DFT results

When a (11-20)-oriented hexagonal tin telluride SnTe surface (space group P63/mmc, no. 194) (thickness t = 10.8 Å) is calculated with HSE06 (remark: doubtful: it includes the strain energy of another functional's geometry), the surface energy is 0.29 J/m2. When CsRbMgCrH6 (space group P3m1) is calculated with PBEsol, the formation energy is -0.19 eV/atom. When Te substituting for I (site 2 of 3) in ZrI2Cl (space group Amm2) (1 in 16) is calculated with HSE06+D3(BJ), the calculated gap between filled and empty levels is 0.000 eV. We ran r²SCAN on neutral Ga(Au) in tetragonal gold gallium selenide AuGa2Se4 (space group P-42m, no. 111) (28-atom cell, chemical potentials of the pure elements) and found that its formation energy is -2.16 eV.